Simulation summary

Calculations on a 2D slab of CrS<sub>2</sub> in R3m, No. 160 (1 layer) with HISS yield a VBM depth below vacuum of 6.47 eV.

Calculations on the (10-10) MgNi<sub>2</sub>In surface in P6<sub>3</sub>/mmc, No. 194 (11.1 Å film) with HSEsol yield a calculated E<sub>gap</sub> of 0.00 eV.

With PET-OMAD-S (machine-learned potential), we obtain for PbSn<sub>3</sub>Te<sub>2</sub>Se<sub>2</sub> in Cmmm, No. 65 a compression modulus of 45 GPa.

Calculations on CsBr in P6<sub>3</sub>/mmc, No. 194 with DFT (PBEsol) yield a calculated E<sub>gap</sub> of 4.00 eV. Experiment gives CsBr (CsCl type, Pm-3m) a band gap of 7.3 eV (mostly low-temperature values).

Calculations on the (010) surface of Hg2SeTe in Pmn21 (9.0 Å film) with hybrid DFT (HSE06) yield a conduction band minimum below the vacuum level of 4.29 eV.

With DFT (r2SCAN), we obtain for the (110) surface of Pd4Au3 in Immm (11.4 Å film) a surface energy σ of 1.30 J m-2.

With DFT (PBEsol), we obtain for MgZnGa<sub>4</sub>Se<sub>6</sub>Te<sub>2</sub> in C2, No. 5 an electron band mass of 0.14 m_0.

Calculations on Ru<sub>2</sub>InPb<sub>3</sub> in Fmmm, No. 69 with DFT (r2SCAN) yield a D<sub>calc</sub> of 11.13 g cm⁻³, a mean nearest-neighbor separation of 2.827 Å, a cell parameter a of 6.384 Å, a length of lattice vector b of 9.273 Å, a cell parameter along the c axis of 9.458 Å and a mean In–neighbor distance (10 nearest neighbors) of 3.089 Å.

Calculations on W<sub>5</sub>Mo<sub>4</sub> in I4/mmm, No. 139 with DFT (r2SCAN) yield a cell parameter a of 9.477 Å, a cell parameter along the c axis of 3.165 Å, a D<sub>calc</sub> of 15.22 g cm⁻³, a mean nearest-neighbor separation of 2.737 Å and a minimum distance between any two atoms of 2.736 Å.

With r2SCAN+D3(BJ), we obtain for Br6Li2Th in #162 a cell parameter a of 6.930 Å, a cell parameter along the c axis of 6.357 Å, a D<sub>calc</sub> of 4.555 g cm⁻³, a mean nearest-neighbor separation of 2.769 Å and a mean layer spacing of 6.357 Å.

With MS1, we obtain for the (100) surface of Rb2N3I in P4/mbm (15.5 Å film) a conduction band minimum below the vacuum level of 0.90 eV.

Calculations on the (001) surface of β-PbO2 in P42/mnm (3.4 Å film) with hybrid DFT (HSE06) yield a VBM depth below vacuum of 9.10 eV.

Calculations on neutral Vac<sub>W</sub> in Ta<sub>3</sub>W<sub>2</sub>Mo<sub>4</sub> in P-3m1, No. 164 (36-atom cell) with HSE03 yield a N(E) within ~0.4 eV of E<sub>F</sub> of 0.557 states/eV per atom.

Calculations on the (100) surface of Ba2HfSe4 in I4/mmm (12.8 Å film) with DFT (r2SCAN) yield a surface energy σ of 0.44 J m-2.

With DFT (PBEsol), we obtain for ZrNbTa<sub>2</sub>SiGe in Imm2, No. 44 a formation energy from the elements of -0.57 eV/atom.

Calculations on Nb<sub>W</sub> in W<sub>3</sub>Ag in Pm-3m, No. 221 (1 in 24) with optB88-vdW yield a N(E) within ~0.4 eV of E<sub>F</sub> of 0.619 states/eV per atom.